DFT results

r2SCAN gives Ru2MnCsO8 [P-1, #2] an atomic volume of 16.9 Å³ per atom.

r2SCAN gives In3Mg2Sr3 [Cmcm, #63] an ε2 at 3 eV excluding the intraband (Drude) term of 9.7 and an ε2 at 5 eV excluding the intraband (Drude) term of 3.3.